1. two-atom system of uncharged Ti and Xe in free space, lowest-energy electronic solution found, head-on encounter, energy as ECM: scalar-relativistic Hartree-Fock (remark: not checked against measurements) classical turning point at 1 eV 2.856 angstrom, classical turning point at 3 eV 2.327 angstrom, classical turning point at 10 eV 1.898 angstrom, classical turning point at 30 eV 1.541 angstrom, classical turning point at 100 eV 1.176 angstrom, classical turning point at 300 eV 0.887 angstrom
2. two-atom system of uncharged Al and Os in free space, lowest-energy electronic solution found, head-on encounter, energy as ECM: scalar-relativistic LDA (remark: not checked against measurements) classical turning point at 300 eV 0.785 angstrom, classical turning point at 1000 eV 0.556 angstrom, classical turning point at 3000 eV 0.3877 angstrom